Q: What does LDA give for MoGeSi (I4mm, tetragonal)?
A: The formation energy is -0.39 eV per atom.

Task: estimate the GGA-PBEsol result for cubic spinel trigermanium tetranitride (remark: doubtful).
Answer: formation energy -0.15 eV per atom
When Ge3N4 (phase not stated) is measured, the formation enthalpy is -15.1 kcal/mol (298 K).